Computed values

formula	system	method	remark	result
0.781 at.% Mg-substituted Ge (Fd-3m, impurity density 3.4×10²⁰ cm⁻³)	periodic dopants in the neutral charge state, undoped r2SCAN lattice vectors, spin-orbit effects omitted, bottom of the conduction band taken at L	TASK on r2SCAN geometries	not checked against measurements	Fermi level position below the valence band maximum of the undoped host at the same hole concentration with a jellium background 0.360 eV
2H-phase MoSe₂ (P63/mmc) with 1% P-for-Se substitution (dopant concentration 3.2×10²⁰ cm⁻³)	layered bulk, neutral dopants in a periodic supercell, undoped r2SCAN+rVV10 lattice parameters, without SOC	LAK on r2SCAN+rVV10 geometries	not checked against measurements	penetration of the Fermi level into the valence band 0.139 eV; E_CBM − E_F 1.152 eV
GaAlAs2 (P-4m2) with Cd on 3.12% of the Al sites (3.4×10²⁰ cm⁻³)	ordered alloy, periodic array of neutral dopants, at the undoped r2SCAN lattice, no spin-orbit coupling	LAK on r2SCAN geometries	not checked against measurements	penetration of the Fermi level into the valence band 0.106 eV; E_CBM − E_F 1.828 eV
P-4m2 Si₃Ge with 7.5×10²⁰ Tl atoms/cm³ occupying 2.08% of the Si positions	chemically ordered alloy, neutral supercell dopants, site coordinated by 2 Si + 2 Ge, host r2SCAN lattice constants, mm2 site symmetry, SOC neglected	TASK on r2SCAN geometries	not checked against measurements; another form is close in energy, and other methods may prefer it	penetration of the Fermi level into the valence band 0.250 eV; E_CBM − E_F 0.857 eV
InSb (F-43m) with Si replacing 6.25% of the Sb atoms (9.0×10²⁰ cm⁻³)	neutral dopants in a periodic supercell, lattice constants fixed at the undoped r2SCAN+rVV10 values, without SOC	LAK on r2SCAN geometries	not checked against measurements	valence band maximum minus Fermi energy for the pristine crystal with an equal number of holes in the rigid-band picture 0.305 eV; Fermi-level density of states N(E_F) for the same number of holes in rigid host bands 4.9e+21 per eV per cm³
C-doped InAlP₂ (P4̅m2), 3.12% C_P, 6.8×10²⁰ cm⁻³	ordered alloy, periodically repeated neutral dopants, lattice constants fixed at the undoped r2SCAN values, no SOC	LAK on r2SCAN geometries	not checked against measurements	penetration of the Fermi level into the valence band 0.192 eV; E_CBM − E_F 2.507 eV
GaP (F-43m) with Cd on 3.12% of the Ga sites (7.7×10²⁰ cm⁻³)	periodic array of neutral dopants, at the undoped r2SCAN lattice, no spin-orbit coupling	r2SCAN	not checked against measurements	Fermi level position below the valence band maximum of the undoped host at the same hole concentration with a jellium background 0.215 eV
2H-WSe2 (P63/mmc) with Sb on 6.25% of the Se sites (2.0×10²¹ cm⁻³)	bulk layered crystal, periodic array of neutral dopants, at the undoped r2SCAN+rVV10 lattice, no spin-orbit coupling	r2SCAN on r2SCAN+rVV10 geometries	not checked against measurements; the sampled k-points may miss some valleys	Fermi level position below the valence band maximum of the undoped host at the same hole concentration with a jellium background 0.461 eV
SiGe (F-43m) with V on 1.56% of the Si sites (3.7×10²⁰ cm⁻³)	ordered alloy, periodic array of neutral dopants, at the undoped r2SCAN lattice, no spin-orbit coupling	TASK on r2SCAN geometries	not checked against measurements	Fermi level position below the valence band maximum of the undoped host at the same hole concentration with a jellium background 0.213 eV